Calculated properties

r²SCAN + SOC run on copper indium disulfide in Pna21, #33, electrons (remark: The undoped crystal's own electrons and holes change the coefficient by 10 μV/K or more up to 10¹⁸ per cm³ at 600 K and up to 10¹⁹ at 900 K, and the second set's often at heavier doping and lower temperature too. Those values hang on the gap, and on giving electrons and holes the same relaxation time. r2SCAN usually makes a gap too narrow. HSE06 gives these bands a gap of 1.21 eV) finished: S (900 K, doping 1e+18 cm⁻³) = -190 μV/K, S (900 K, doping 1e+19 cm⁻³) = -171 μV/K, S (900 K, doping 1e+20 cm⁻³) = -73 μV/K
r²SCAN + SOC run on Mg6ZrS8 in Fm-3m, #225, electrons finished: S (900 K, doping 1e+18 cm⁻³) = -770 μV/K, S (900 K, doping 1e+19 cm⁻³) = -572 μV/K, S (900 K, doping 1e+20 cm⁻³) = -374 μV/K, S (900 K, doping 1e+21 cm⁻³) = -178 μV/K